Calculated properties

Task: estimate the r2SCAN result for GdCoAgB2 (gadolinium cobalt silver boride) (#119).
Answer: magnetization M 1.70 μ_B/atom

Q: What does WC give for Ti2Mo2Co5Ni intermetallic (#123)?
A: The magnetization M is 0.59 μ_B/atom.

Task: estimate the RPBE result for Fe4Co (Fmmm) (+3% uniaxial strain along [100]).
Answer: magnetization M 2.27 μ_B/atom

Task: estimate the WC result for Fe7CoPdNi5 intermetallic (#99).
Answer: magnetization M 1.64 μ_B/atom